Computed values

## freestanding rutile-type GeO₂ (P42/mnm) nanosheet with (110) faces and a thickness of 4 cation layers, 2×1 surface cell, 36 Å², top and bottom faces each with 1 substitutions of 2 Cl for one O
r²SCAN+rVV10 results
remark: not checked against measurements
mean bond length of Cl bound to 1 cation (at the surface): 2.17 Å
mean Bader charge of Cl bound to 1 cation (at the surface): -0.54 e
mean bond length of Cl bound to 2 cations (at the surface): 2.33 Å
mean Bader charge of Cl bound to 2 cations (at the surface): -0.50 e
mean bond length of O bound to 2 cations (at the surface): 1.78 Å
mean Bader charge of O bound to 2 cations (at the surface): -1.20 e